DFT results

formula, symmetry, system, theory, remark, result, measured
NbRuO4, "I41md, no. 109", -, HISS, -, net spin moment 0.17 Bohr magnetons per atom, -
Ba2IrNiZn6, R-3m, "(11-20) surface, 13.2 Å film", DFT-PBEsol, -, vacuum work function 3.37 eV, -
GaNb6Ti, "Amm2, no. 38", "Hf replacing Ti (Hf_Ti), 1 in 4", DFT (LDA), -, "near-Fermi-level density of states (DOS, window half-width ≈ 0.4 eV) 1.035 states/eV per atom", -
Pd4MgSr2Si3, "P-4m2, no. 115", "Pb replacing Si (Pb_Si) (4-fold site), 1 in 12", DFT-PBEsol, -, substitution energy E_sub 0.32 eV, -
Bi3O4Cl, P4/mmm, -, DFT-HSE06, -, calculated energy gap 2.00 eV, "Bi3O4Cl (C2/c): band gap 2.79 eV (powder, indirect)"
NbZrHf2N4, "Pmm2, no. 25", "neutral Nb on the Hf site (Nb_Hf) (site 2 of 2), 32-atom cell", DFT-PBEsol, -, "near-Fermi-level density of states (DOS, window half-width ≈ 0.4 eV) 0.329 states/eV per atom", -
(001) Al6CuRh5 surface, "Immm, no. 71", 12.8 Å film, rev-vdW-DF2, doubtful: it includes the strain energy of another functional's geometry, E_surf 1.72 J m⁻², -
(100) PdSr3Ba2 surface, "Immm, no. 71", 8.8 Å film, DFT-r2SCAN, -, vacuum work function 2.45 eV, -
Ra2GeO4, I4/mmm, "(100) surface, 10.1 Å film", DFT-r2SCAN, -, electron affinity χ 1.85 eV, -
Co2Ta, "Fd-3m, no. 227", "W replacing Ta (W_Ta), 1 in 8", DFT-r2SCAN, doubtful, net spin magnetisation per cell 25.77 μB, -
ZrHfN2, "Pmmn, no. 59", -, DFT-r2SCAN, -, a 3.210 Å; b-axis length 4.549 Å; unit-cell edge length c 6.457 Å; volumetric mass density 10.49 g/cm3; average nearest-neighbor distance ⟨dNN⟩ 2.241 Å; minimum interatomic distance 2.220 Å, -
InSc6N7, "R-3, no. 148", "neutral O interstitial (O_i), 28-atom cell, from the pure elements", DFT (LDA), doubtful: it includes the strain energy of another functional's geometry, E_f -0.13 eV, -
Zr2Si2TeSe, "P4mm, no. 99", -, DFT-r2SCAN, -, a 3.627 Å; unit-cell edge length c 9.627 Å; volumetric mass density 5.837 g/cm3; average nearest-neighbor distance ⟨dNN⟩ 2.734 Å; mean nearest-neighbour (NN) distance of selenium for a coordination number of 4 2.774 Å, -
NbKO3, "Pm, no. 6", -, DFT-HSE06, -, calculated largest gap near EF 3.003 eV; calculated E_LUMO − E_HOMO 3.003 eV, -
WV6, "P-1, no. 2", -, DFT-PBEsol, -, "near-Fermi-level density of states (DOS, window half-width ≈ 0.4 eV) 1.435 states/eV per atom", -
FeRuSr4O8, "Cmmm, no. 65", -, PBEsol+DMFT, -, maximum long-time d-shell magnetic moment in the paramagnetic phase 3.970 μB; max. instantaneous d moment 4.081 μB, -
NaAgCl6, P-1, "S substituting for Cl (3-fold site), 1 in 24", r2SCAN+rVV10, doubtful: the result may have an error that comes from the set-up or the analysis, calculated largest gap near EF 0.683 eV, -
(10-10) AlAgSe2 surface, "R-3m, no. 166", 4.3 Å film, DFT-PBEsol, -, E_surf 0.75 J m⁻², -
W3NbS6Se2, "P3m1, no. 156", -, DFT (LDA), -, "near-Fermi-level density of states (DOS, window half-width ≈ 0.4 eV) 0.207 states/eV per atom", -
monoclinic Sr2SiO4, -, "Hf replacing Sr (Hf_Sr) (8-fold site), 1 in 8", r2SCAN+D3(BJ), "doubtful: differences from other cells or methods may come from unequal k-meshes, smearings or other settings", maximum site-projected spin moment 0.704 μB, -
Ru6Nb2B, "Fm-3m, no. 225", "Ti replacing Nb (Ti_Nb), 1 in 8", DFT-PBEsol, "doubtful: the average over energy may be far from the value at the Fermi level itself, and can even change the other way", "near-Fermi-level density of states (DOS, window half-width ≈ 0.4 eV) 0.763 states/eV per atom", -
VTaGe, "P4/nmm, no. 129", -, DFT (LDA), -, "near-Fermi-level density of states (DOS, window half-width ≈ 0.4 eV) 0.604 states/eV per atom", -
(010) FeSeS surface, "P21/c, no. 14", 11.0 Å film, r2SCAN+rVV10, -, ionization potential 5.16 eV, -
Sb4Te3, "R-3m, no. 166", "P replacing Te (P_Te) (3-fold site), 1 in 12", BEEF-vdW, -, substitution energy E_sub 0.62 eV, -
(100) PdZr2H2 surface, "I4/mmm, no. 139", 9.5 Å film, DFT-HSE06, -, calculated energy gap 0.00 eV, -
Al3In3P4Sb2, "P1, no. 1", "neutral P vacancy defect (Vac_P) (site 2 of 4), 24-atom cell, from the pure elements", DFT-HSE06, doubtful: it includes the strain energy of another functional's geometry, E_f 3.49 eV, -
AlNb2Zr, "P4/mmm, no. 123", -, DFT-HSE06, -, "near-Fermi-level density of states (DOS, window half-width ≈ 0.4 eV) 0.735 states/eV per atom", -
(010) GaCoZr2 surface, "P21/m, no. 11", 3.7 Å film, DFT-r2SCAN, -, average nearest-neighbor distance ⟨dNN⟩ 2.413 Å; height difference between the highest and lowest nuclei in the film 2.391 Å; minimum interatomic distance 2.352 Å, -
Ba3SrO4, Amm2, -, optPBE-vdW, -, directionally averaged hole effective mass (harmonic mean) 2.263 m₀; highest Γ-point phonon frequency of the simulation cell 391.6 cm^-1, -
YSiTe3, P-31m, -, r2SCAN+D3(BJ), -, calculated Eg^dir 1.328 eV, -
Rh2O3(II)-type Fe2O3, -, "Se replacing O (Se_O) (site 1 of 2), 1 in 24", mBEEF, "doubtful: the run may have ended in a false, metastable or unconverged electronic or spin state", net spin magnetisation per cell 72 μB, -
Pt5Pd3Zr4Mg4, "Cm, no. 8", -, BEEF-vdW, -, volume per atom 18.4 A^3/atom, -